DFT results

## ordered Zn₀.₅Cd₀.₅S₀.₅Se₀.₂₅Te₀.₂₅ in No. 6
DFT (PBEsol) results
energy of mixing from Cd4S2SeTe and Zn4S2SeTe in the Pm structure: 13.60 meV/atom